Relaxed structures from a DFT study of interstitial O near the interface of amorphous HfO2 on amorphous InGaZnO4

They can include metastable forms and reference structures, such as a clean host or a free molecule. Learned potentials proposed many of the starting structures, and made any amorphous part.

A periodic cell (Ga20Hf40In20O161Zn20, charge +2), relaxed in r2SCAN:
261
Lattice="11 0 0 0 11 0 0 0 26.3517" pbc="T T T"
O 7.864 1.023 0.093
O 6.048 8.408 0.126
In 1.713 9.296 0.231
O 4.405 5.708 0.416
O 5.147 0.114 0.464
O 3.428 8.241 0.648
Ga 0.882 4.336 0.714
O 10.362 5.587 0.843
In 9.539 2.189 0.878
Zn 5.156 2.066 0.975
O 0.195 7.938 1.119
O 7.632 9.814 1.534
Zn 6.928 7.475 1.615
O 7.169 5.424 1.682
In 4.807 9.547 1.776
In 9.697 9.506 1.834
O 0.717 10.279 1.826
In 1.844 1.038 1.918
Zn 7.223 0.632 1.991
O 0.719 2.833 1.982
O 1.835 5.377 1.965
O 3.619 2.165 2.202
Ga 9 5.544 2.191
In 3.641 6.569 2.209
O 6.583 2.442 2.311
O 8.736 7.478 2.267
Ga 0.663 6.771 2.491
O 9.23 3.705 2.59
O 9.15 0.952 2.712
O 5.327 7.762 2.806
O 3.193 10.437 2.828
Zn 6.186 4.236 2.929
Zn 2.939 3.767 2.99
O 1.994 7.839 3.119
O 5.899 10.892 3.291
O 4.498 4.902 3.45
Zn 4.274 0.893 3.646
O 10.407 5.968 3.613
Ga 1.604 9.612 3.578
Zn 8.2 2.485 3.772
In 0.058 3.862 3.787
O 10.22 9.294 3.914
O 1.129 0.518 4.072
O 7.601 6.046 4.524
In 9.047 7.627 4.535
In 10.106 0.349 4.606
O 1.904 4.154 4.577
In 5.698 7.194 4.805
Ga 6.745 10.395 4.85
O 6.899 3.337 4.94
O 3.603 6.77 5.009
O 7.204 8.677 5.031
O 3.257 1.727 5.08
O 10.192 2.626 5.213
O 8.092 0.623 5.351
O 1.982 9.377 5.451
In 3.583 4.772 5.678
Ga 7.267 4.87 5.894
O 5.51 0.153 5.99
Zn 5.754 2.142 5.972
O 3.937 2.648 5.993
In 1.86 0.496 6.126
Ga 2.932 7.973 6.179
O 5.624 5.584 6.365
O 9.855 7.526 6.49
O 10.86 10.745 6.541
O 4.708 8.44 6.73
Zn 0.31 8.797 6.829
Ga 10.691 3.095 6.941
Ga 7.98 1.023 7.181
O 8.331 4.891 7.397
Ga 4.805 10.169 7.373
O 0.068 4.805 7.464
O 1.759 7.493 7.491
O 1.018 1.924 7.618
Ga 9.734 6.116 7.619
O 6.595 2.149 7.708
O 3.205 4.637 7.735
O 3.073 10.709 7.707
O 9.296 2.223 7.848
Zn 5.534 6.96 7.771
Zn 1.671 5.697 8.24
O 8.553 10.626 8.19
In 10.495 0.451 8.569
O 7.215 7.258 8.687
O 0.576 9.569 8.879
O 5.789 10.435 8.873
In 7.804 3.494 8.954
Zn 2.104 2.334 9.119
In 7.555 9.188 9.238
Ga 4.197 4.569 9.339
Ga 2.369 9.996 9.283
Zn 5.537 1.37 9.381
O 4.54 6.478 9.356
O 10.27 6.697 9.36
O 3.999 2.678 9.542
O 6.114 4.489 10.034
O 3.649 8.925 10.03
Ga 10.884 8.367 10.118
O 2.405 5.459 10.216
O 2.134 0.484 10.283
O 7.166 1.964 10.297
O 10.101 1.022 10.51
O 8.996 4.001 10.614
In 6.363 6.605 10.578
Ga 3.167 7.175 10.615
O 9.257 9.069 10.633
Ga 9.643 5.712 10.813
O 1.415 2.788 10.922
O 1.397 7.954 11.105
O 6.48 8.798 11.068
Ga 4.918 9.829 11.11
O 5.058 0.645 11.226
In 8.294 0.627 11.37
In 3.404 1.848 11.547
Zn 0.681 0.634 11.611
Zn 6.765 3.348 11.719
Ga 1.731 4.418 11.689
O 8.199 6.468 11.652
O 10.995 5.192 11.937
O 4.582 6.806 11.969
O 3.565 3.925 12.117
In 9.841 3.214 12.441
In 8.602 8.466 12.589
O 0.264 9.961 12.582
O 4.29 9.485 12.824
O 7.927 2.161 12.898
Ga 4.495 5.232 12.907
Ga 1.05 8.341 12.991
O 8.045 10.503 13.05
O 10.804 1.586 13.229
O 6.223 4.546 13.167
O 2.656 1.015 13.305
O 10.395 7.483 13.38
O 2.016 6.7 13.456
Zn 5.514 8.223 13.466
O 1.25 3.937 13.596
Zn 7.784 5.803 13.736
O 7.22 7.635 13.867
O 9.398 4.591 14.001
Zn 10.297 10.742 13.983
Hf 0.228 5.717 14.136
Zn 3.261 10.335 14.174
Hf 1.463 2.139 14.465
Hf 7.441 0.971 14.636
O 4.262 5.498 14.735
O 1.866 8.866 14.739
O 5.678 2.255 15.062
Hf 2.994 7.116 15.269
O 4.73 8.195 15.293
Hf 5.691 4.231 15.401
O 8.996 10.89 15.406
O 0.702 0.323 15.53
O 8.457 2.363 15.731
O 7.352 5.223 15.707
O 6.107 10.833 15.733
O 2.913 2.62 15.845
O 1.655 5.645 15.838
O 0.128 2.807 15.928
O 10.207 6.021 15.918
O 3.379 10.721 16.074
Hf 9.201 4.271 16.201
Hf 4.534 1.267 16.512
Hf 10.034 1.17 16.585
Hf 1.309 9.732 16.718
Hf 5.845 9.043 16.755
O 7.519 8.055 16.927
O 2.406 7.852 17.131
O 10.811 8.263 17.133
O 5.392 4.259 17.334
Hf 0.607 6.414 17.449
Hf 1.782 3.36 17.469
O 10.893 4.337 17.652
O 10.485 10.605 17.836
O 5.076 7.397 17.872
O 5.848 1.449 18.044
O 8.316 4.615 17.974
Hf 6.772 6.099 18.122
Hf 9.049 8.76 18.135
O 9.347 1.99 18.31
O 3.48 2.272 18.263
O 2.261 10.254 18.352
O 5.124 9.895 18.529
O 1.04 1.975 18.641
O 2.125 5.142 18.553
O 7.968 10.409 18.575
Hf 3.54 8.491 18.996
Hf 5.223 3.213 19.146
O 8.126 7.177 19.183
Hf 9.838 3.791 19.311
O 10.596 6.109 19.321
Hf 9.658 0.432 19.646
Hf 2.556 0.839 19.67
O 5.848 5.293 19.683
O 1.666 7.761 19.677
Hf 6.314 0.233 19.756
O 9.98 8.896 19.983
O 6.843 2.486 20.159
O 4.558 1.254 20.371
Hf 1.397 5.75 20.371
O 8.637 4.784 20.548
O 0.5 0.166 20.609
O 4.274 7.588 20.641
O 2.988 9.912 20.611
O 0.441 4.016 20.721
O 9.668 2.216 20.782
O 4.161 3.821 20.771
O 8.105 0.164 20.941
Hf 9.271 6.705 20.898
Hf 0.804 9.112 21.024
O 2.271 1.98 21.381
O 5.98 9.909 21.445
Hf 4.687 5.706 21.562
Hf 7.557 3.509 21.722
O 0.174 7.018 21.748
Hf 0.38 2.223 21.869
O 7.894 7.816 21.852
O 2.566 5.927 21.98
Hf 4.177 9.207 22.238
Hf 4.122 2.32 22.302
O 6.521 5.173 22.279
Hf 7.902 9.765 22.397
O 2.078 8.682 22.601
O 10.047 9.545 22.579
O 4.033 0.212 22.826
O 6.163 2.401 22.874
O 8.973 5.64 22.857
O 5.086 7.356 23.079
O 4.155 4.271 23.188
O 8.697 2.889 23.28
Hf 1.533 6.949 23.435
O 0.606 0.795 23.454
O 0.401 3.38 23.513
Hf 7.258 6.7 23.535
O 8.494 0.097 24.043
O 7.237 8.736 24.116
O 3.258 2.107 24.284
Hf 9.693 4.405 24.352
Hf 10.4 10.406 24.374
O 3.964 9.251 24.496
O 6.105 0.295 24.577
Hf 7.281 1.993 24.575
O 0.099 6.008 24.583
O 2.959 6.317 24.698
Hf 4.1 0.228 24.861
O 5.886 5.819 24.873
O 0.601 8.62 24.881
Hf 1.194 2.053 25
Hf 3.987 4.337 25.147
O 8.477 6.313 25.248
Hf 4.578 7.408 25.291
O 8.246 3.567 25.649
O 5.57 3.065 25.707
Hf 7.272 10.002 25.759
O 10.76 0.816 25.923
O 10.76 3.349 25.91
Hf 10.15 7.247 25.851
O 9.287 9.228 25.91
O 2.269 3.67 26.009
O 2.357 0.368 26.102
Zn 6.848 4.811 26.236

A periodic cell (Ga20Hf40In20O161Zn20), relaxed in r2SCAN:
261
Lattice="11 0 0 0 11 0 0 0 26.3517" pbc="T T T"
O 7.878 1.064 0.057
O 6.06 8.409 0.108
In 1.732 9.321 0.214
O 4.394 5.712 0.431
O 5.193 0.085 0.452
Ga 0.878 4.349 0.704
O 3.442 8.27 0.657
In 9.544 2.181 0.889
O 10.393 5.619 0.892
Zn 5.261 2.027 0.956
O 0.211 7.98 1.11
O 7.655 9.792 1.522
Zn 6.991 7.525 1.6
O 7.195 5.451 1.676
In 4.836 9.568 1.807
O 0.747 10.306 1.824
In 1.881 1.058 1.894
In 9.711 9.575 1.858
O 0.746 2.856 1.975
O 1.859 5.378 1.96
Zn 7.289 0.61 2.066
O 3.66 2.178 2.125
Ga 9.005 5.533 2.24
In 3.648 6.607 2.198
O 8.799 7.478 2.311
O 6.598 2.418 2.368
Ga 0.658 6.77 2.45
O 9.23 3.684 2.618
O 9.259 0.895 2.671
Zn 6.197 4.221 2.849
O 5.362 7.755 2.784
O 3.202 10.47 2.813
Zn 2.974 3.791 2.858
O 1.992 7.833 3.107
O 5.869 10.842 3.369
O 4.532 4.89 3.46
Ga 1.605 9.62 3.539
Zn 4.304 0.986 3.614
O 10.474 5.949 3.644
Zn 8.178 2.466 3.848
In 0.108 3.853 3.797
O 10.35 9.324 3.934
O 1.204 0.639 4.059
O 2.011 4.021 4.529
O 7.692 5.991 4.508
In 9.136 7.628 4.513
In 10.194 0.404 4.634
In 5.786 7.177 4.753
Ga 6.84 10.369 4.828
O 6.805 3.246 5.043
O 3.667 6.804 4.951
O 7.289 8.642 4.971
O 8.167 0.647 5.25
O 10.072 2.728 5.195
O 3.79 1.763 5.281
O 2.074 9.43 5.395
In 3.649 4.784 5.543
Ga 7.287 4.806 5.85
In 2.128 0.577 5.986
Zn 5.422 2.183 6.044
Ga 2.998 8.006 6.121
O 5.95 0.06 6.314
O 5.676 5.593 6.31
O 9.866 7.647 6.498
O 0.043 10.849 6.536
O 4.778 8.425 6.704
Zn 0.398 8.868 6.786
Ga 10.22 3.311 6.94
Ga 7.63 0.945 7.093
O 1.786 2.236 7.289
O 8.437 4.813 7.322
O 0.033 4.928 7.316
O 1.811 7.489 7.409
Ga 4.889 10.09 7.478
O 3.33 4.625 7.585
Ga 9.715 6.224 7.601
O 6.338 2.223 7.733
Zn 5.563 6.922 7.739
O 3.15 10.642 7.673
O 8.981 2.166 7.773
O 0.443 2.22 7.933
Zn 1.719 5.632 8.044
O 8.417 10.555 8.037
In 10.302 0.4 8.457
O 7.241 7.211 8.677
In 7.687 3.471 8.945
O 0.55 9.563 8.855
O 5.753 10.382 9.047
Zn 2.097 2.263 9.234
Ga 2.352 9.995 9.23
Ga 4.179 4.57 9.287
O 4.523 6.476 9.294
In 7.554 9.152 9.259
Zn 5.459 1.367 9.447
O 10.232 6.716 9.35
O 3.975 2.723 9.627
O 6.09 4.502 10.024
O 3.604 8.908 10.012
O 2.396 5.392 10.118
Ga 10.876 8.366 10.106
O 2.142 0.476 10.257
O 7.116 1.965 10.316
O 10.033 0.94 10.432
O 9.011 3.971 10.547
In 6.324 6.595 10.583
Ga 3.134 7.144 10.555
O 9.242 9.056 10.626
Ga 9.616 5.69 10.775
O 1.35 2.737 11.001
O 1.371 7.897 11.085
O 6.463 8.748 11.084
Ga 4.891 9.815 11.107
O 5.03 0.639 11.305
In 8.255 0.635 11.378
Zn 0.627 0.636 11.541
In 3.397 1.841 11.621
O 8.179 6.432 11.636
Zn 6.718 3.323 11.734
Ga 1.698 4.41 11.657
O 10.984 5.205 11.903
O 4.523 6.749 11.899
O 3.48 3.919 12.184
In 9.841 3.222 12.422
O 0.274 9.957 12.544
In 8.566 8.444 12.576
O 4.21 9.4 12.792
O 7.915 2.163 12.899
Ga 4.443 5.238 12.91
Ga 1.047 8.331 12.968
O 7.998 10.487 13.035
O 6.17 4.531 13.149
O 10.769 1.563 13.198
O 2.639 1.002 13.351
O 1.999 6.69 13.448
O 10.379 7.491 13.365
Zn 5.502 8.244 13.496
O 1.167 3.926 13.604
Zn 7.756 5.777 13.713
O 7.198 7.607 13.852
O 9.379 4.589 13.979
Zn 10.299 10.722 13.958
Hf 0.207 5.722 14.13
Zn 3.275 10.31 14.169
Hf 1.418 2.13 14.465
Hf 7.412 0.956 14.628
O 4.251 5.52 14.738
O 1.833 8.858 14.737
O 5.642 2.252 15.059
Hf 2.974 7.135 15.271
O 4.694 8.218 15.327
Hf 5.662 4.229 15.403
O 8.975 10.876 15.372
O 0.667 0.316 15.516
O 8.42 2.347 15.725
O 7.338 5.191 15.673
O 6.084 10.826 15.726
O 2.871 2.62 15.845
O 1.633 5.657 15.828
O 0.081 2.791 15.931
O 10.182 6.011 15.91
O 3.345 10.727 16.069
Hf 9.182 4.258 16.195
Hf 4.514 1.263 16.521
Hf 9.995 1.154 16.572
Hf 1.297 9.736 16.718
Hf 5.831 9.036 16.776
O 7.51 8.046 16.923
O 2.39 7.855 17.136
O 10.794 8.258 17.126
O 5.374 4.27 17.335
Hf 0.587 6.411 17.445
Hf 1.76 3.353 17.479
O 10.879 4.338 17.649
O 10.476 10.602 17.82
O 5.082 7.4 17.907
O 5.844 1.465 18.03
O 8.302 4.614 17.96
Hf 6.743 6.105 18.145
Hf 9.033 8.752 18.135
O 9.327 1.984 18.297
O 3.463 2.275 18.261
O 2.241 10.262 18.353
O 2.108 5.144 18.55
O 5.097 9.917 18.523
O 7.954 10.404 18.552
O 1.02 1.979 18.657
Hf 3.539 8.496 19.008
Hf 5.21 3.21 19.148
O 8.113 7.181 19.193
Hf 9.824 3.785 19.304
O 10.585 6.126 19.317
Hf 9.664 0.426 19.638
Hf 6.305 0.248 19.741
Hf 2.553 0.841 19.678
O 5.84 5.286 19.695
O 1.66 7.771 19.684
O 9.975 8.925 19.971
O 6.84 2.498 20.151
O 4.555 1.271 20.366
Hf 1.385 5.765 20.372
O 8.635 4.784 20.544
O 0.506 0.169 20.608
O 4.261 7.592 20.65
O 2.992 9.923 20.61
O 0.425 4.032 20.718
O 9.683 2.208 20.76
O 4.157 3.829 20.782
O 8.104 0.171 20.917
Hf 9.26 6.7 20.91
Hf 0.792 9.122 21.035
O 2.267 1.994 21.378
O 5.981 9.923 21.436
Hf 4.677 5.717 21.582
Hf 7.529 3.534 21.722
O 0.165 7.024 21.748
O 7.897 7.834 21.848
Hf 0.377 2.237 21.865
O 2.552 5.93 21.982
Hf 4.181 9.221 22.246
Hf 4.122 2.332 22.313
O 6.519 5.203 22.277
Hf 7.894 9.782 22.39
O 2.08 8.686 22.597
O 10.067 9.553 22.563
O 4.026 0.222 22.829
O 6.157 2.416 22.861
O 8.968 5.667 22.863
O 5.091 7.385 23.08
O 8.705 2.907 23.249
O 4.156 4.289 23.204
O 0.608 0.816 23.443
Hf 1.535 6.96 23.448
O 0.404 3.4 23.509
Hf 7.252 6.729 23.549
O 8.513 0.123 24.006
O 7.25 8.765 24.112
O 3.261 2.119 24.285
Hf 9.694 4.424 24.334
Hf 10.396 10.422 24.365
O 3.964 9.264 24.501
O 6.121 0.311 24.556
Hf 7.305 2.003 24.571
O 0.099 6.022 24.6
O 2.96 6.34 24.698
Hf 4.123 0.241 24.855
O 5.895 5.841 24.872
O 0.612 8.629 24.872
Hf 1.202 2.068 24.992
Hf 4.01 4.351 25.17
O 8.483 6.351 25.266
Hf 4.588 7.42 25.308
O 8.247 3.609 25.608
O 5.583 3.065 25.696
Hf 7.272 10.031 25.783
O 10.789 0.819 25.913
O 10.748 3.357 25.912
Hf 10.155 7.281 25.859
O 9.302 9.256 25.889
O 2.265 3.692 25.996
O 2.378 0.385 26.095
Zn 6.89 4.866 26.221

A periodic cell (Ga20Hf40In20O161Zn20), relaxed in r2SCAN:
261
Lattice="11 0 0 0 11 0 0 0 26.3517" pbc="T T T"
O 7.861 1.047 0.057
O 6.053 8.399 0.089
In 1.721 9.322 0.223
O 4.383 5.723 0.422
O 5.178 0.091 0.452
Ga 0.868 4.355 0.703
O 3.441 8.286 0.657
In 9.515 2.173 0.886
O 10.37 5.604 0.9
Zn 5.239 2.022 0.993
O 0.211 7.973 1.105
O 7.613 9.777 1.529
Zn 6.998 7.539 1.589
O 7.193 5.452 1.673
In 4.832 9.591 1.819
In 9.696 9.588 1.847
O 0.749 10.304 1.835
In 1.884 1.044 1.92
O 1.851 5.395 1.947
O 0.784 2.872 1.997
Zn 7.277 0.605 2.067
O 3.669 2.147 2.199
In 3.637 6.636 2.18
Ga 8.992 5.521 2.264
O 8.802 7.473 2.305
O 6.634 2.439 2.355
Ga 0.647 6.777 2.456
O 9.273 0.828 2.61
O 9.213 3.659 2.671
Zn 2.923 3.79 2.807
Zn 6.175 4.235 2.828
O 5.368 7.774 2.77
O 3.194 10.446 2.853
O 1.978 7.839 3.113
O 4.497 4.904 3.383
O 5.837 10.887 3.386
O 10.476 5.937 3.644
Ga 1.589 9.616 3.584
Zn 4.215 0.945 3.745
In 0.105 3.852 3.803
Zn 8.077 2.493 3.883
O 10.355 9.301 3.911
O 1.21 0.617 4.098
O 2.025 4.025 4.538
O 7.703 6.002 4.499
In 9.144 7.625 4.514
In 10.172 0.394 4.583
In 5.811 7.263 4.74
Ga 6.825 10.428 4.836
O 3.668 6.861 4.914
O 7.319 8.706 4.97
O 6.692 3.297 5.076
O 8.147 0.74 5.201
O 10.207 2.644 5.205
O 3.701 1.689 5.425
In 3.692 4.85 5.416
O 2.03 9.413 5.456
Ga 7.249 4.848 5.865
In 1.975 0.609 6.11
Ga 2.994 8.008 6.137
Zn 5.301 2.261 6.208
O 5.662 5.728 6.247
O 5.97 0.106 6.337
O 9.895 7.523 6.487
O 10.911 10.713 6.474
O 4.753 8.48 6.714
Zn 0.379 8.789 6.773
Ga 10.604 3.047 6.961
Ga 7.693 0.996 7.074
O 3.969 4.176 7.435
O 8.239 4.928 7.422
O 1.834 7.387 7.408
O 10.949 4.766 7.481
Ga 4.866 10.157 7.468
O 2.502 3.971 7.639
Ga 9.665 6.121 7.609
O 0.893 1.841 7.653
Zn 5.568 6.979 7.736
O 3.127 10.72 7.711
O 6.438 2.246 7.76
O 9.14 2.175 7.751
O 8.431 10.604 8.048
Zn 1.588 5.649 8.209
In 10.375 0.387 8.432
O 7.208 7.285 8.702
O 0.593 9.535 8.825
In 7.817 3.452 8.945
O 5.731 10.402 9.05
Zn 2.033 2.455 9.089
O 4.516 6.378 9.236
O 10.272 6.692 9.333
In 7.554 9.216 9.266
Ga 2.372 10.008 9.267
Ga 4.341 4.492 9.402
Zn 5.521 1.367 9.475
O 3.98 2.671 9.618
O 3.645 8.881 9.977
O 6.166 4.49 10.095
O 2.387 5.421 10.117
Ga 10.894 8.359 10.084
O 2.153 0.46 10.31
O 7.181 1.963 10.32
O 10.071 0.928 10.406
Ga 3.154 7.135 10.538
O 9.066 3.971 10.576
In 6.359 6.62 10.579
O 9.265 9.05 10.612
Ga 9.654 5.699 10.785
O 1.351 2.78 10.915
O 1.392 7.92 11.078
O 6.484 8.776 11.097
Ga 4.903 9.826 11.106
O 5.057 0.645 11.331
In 8.312 0.634 11.386
Zn 0.634 0.605 11.534
In 3.367 1.816 11.557
Ga 1.718 4.416 11.646
O 8.211 6.442 11.631
Zn 6.77 3.319 11.752
O 0.017 5.228 11.919
O 4.555 6.736 11.858
O 3.525 3.932 12.103
In 9.886 3.227 12.435
In 8.607 8.45 12.575
O 0.266 9.945 12.56
O 4.205 9.38 12.78
O 7.957 2.162 12.91
Ga 4.471 5.233 12.893
Ga 1.066 8.331 12.966
O 8.053 10.492 13.047
O 10.81 1.557 13.181
O 6.195 4.531 13.164
O 2.677 1.019 13.344
O 2.025 6.695 13.446
O 10.403 7.485 13.379
Zn 5.531 8.266 13.493
O 1.209 3.919 13.582
Zn 7.778 5.785 13.715
O 7.221 7.615 13.839
O 9.405 4.594 13.983
Zn 10.309 10.73 13.972
Hf 0.236 5.722 14.131
Zn 3.295 10.318 14.158
Hf 1.453 2.125 14.463
Hf 7.44 0.966 14.638
O 4.263 5.519 14.719
O 1.853 8.861 14.739
O 5.673 2.26 15.068
Hf 2.995 7.139 15.267
O 4.717 8.219 15.323
Hf 5.679 4.238 15.4
O 8.998 10.89 15.395
O 0.691 0.324 15.52
O 8.448 2.358 15.733
O 7.354 5.202 15.674
O 6.105 10.83 15.726
O 2.898 2.63 15.843
O 1.655 5.657 15.83
O 0.109 2.805 15.92
O 10.205 6.018 15.911
O 3.368 10.732 16.061
Hf 9.197 4.27 16.197
Hf 4.533 1.27 16.519
Hf 10.025 1.17 16.585
Hf 1.311 9.735 16.715
Hf 5.844 9.043 16.778
O 7.521 8.053 16.92
O 2.406 7.856 17.135
O 10.809 8.262 17.128
O 5.388 4.278 17.334
Hf 0.603 6.414 17.447
Hf 1.773 3.359 17.473
O 10.889 4.338 17.653
O 10.485 10.605 17.825
O 5.092 7.404 17.907
O 5.853 1.468 18.034
O 8.312 4.617 17.963
Hf 6.748 6.106 18.146
Hf 9.043 8.757 18.133
O 9.334 1.985 18.307
O 3.473 2.283 18.261
O 2.257 10.263 18.347
O 5.105 9.918 18.527
O 1.029 1.97 18.63
O 2.117 5.147 18.553
O 7.959 10.403 18.557
Hf 3.546 8.497 19.007
Hf 5.216 3.216 19.149
O 8.12 7.184 19.191
Hf 9.828 3.787 19.307
O 10.589 6.126 19.317
Hf 9.665 0.423 19.644
Hf 6.307 0.249 19.746
Hf 2.556 0.843 19.673
O 5.842 5.29 19.696
O 1.662 7.771 19.681
O 9.978 8.929 19.972
O 6.841 2.501 20.159
O 4.556 1.271 20.367
Hf 1.387 5.766 20.374
O 8.636 4.783 20.547
O 0.51 0.171 20.606
O 2.991 9.923 20.61
O 0.431 4.03 20.718
O 4.261 7.591 20.652
O 9.687 2.207 20.768
O 4.158 3.83 20.783
O 8.104 0.173 20.921
Hf 9.26 6.699 20.908
Hf 0.795 9.123 21.034
O 2.266 1.996 21.373
O 5.98 9.921 21.439
Hf 4.673 5.717 21.584
Hf 7.53 3.536 21.73
O 0.163 7.023 21.749
O 7.897 7.828 21.848
Hf 0.379 2.236 21.873
O 2.549 5.933 21.986
Hf 4.177 9.223 22.247
Hf 4.118 2.332 22.313
O 6.515 5.201 22.276
Hf 7.895 9.778 22.389
O 2.076 8.686 22.599
O 10.066 9.554 22.561
O 4.021 0.222 22.829
O 6.152 2.416 22.868
O 8.964 5.656 22.868
O 5.09 7.385 23.084
O 4.151 4.286 23.206
O 8.695 2.905 23.264
O 0.607 0.812 23.449
O 0.395 3.396 23.52
Hf 1.524 6.962 23.452
Hf 7.249 6.723 23.55
O 8.507 0.119 24.007
O 7.26 8.758 24.109
O 3.251 2.116 24.283
Hf 9.687 4.418 24.346
Hf 10.389 10.419 24.367
O 3.954 9.265 24.498
O 6.112 0.3 24.553
Hf 7.292 1.993 24.578
O 0.091 6.018 24.612
O 2.949 6.339 24.695
Hf 4.113 0.24 24.857
O 5.888 5.829 24.868
O 0.599 8.628 24.875
Hf 1.198 2.059 25.005
Hf 4.008 4.349 25.173
O 8.473 6.335 25.271
Hf 4.581 7.418 25.303
O 8.245 3.59 25.629
O 5.567 3.053 25.718
Hf 7.258 10.021 25.782
O 10.778 0.811 25.913
O 10.743 3.345 25.929
Hf 10.142 7.274 25.87
O 9.291 9.254 25.904
O 2.263 3.688 26.007
O 2.373 0.391 26.105
Zn 6.892 4.867 26.219
